Simulation summary

[PBE+D3(BJ)] SSeSn (Pm), sheet, 1-layer-thick film: ionisation energy = 6.05 eV
[PBE+D3(BJ)] (112̄0) BeS₃SeZn₃ surface (P3m1), film 3.7 angstroms in thickness: ionisation energy = 6.33 eV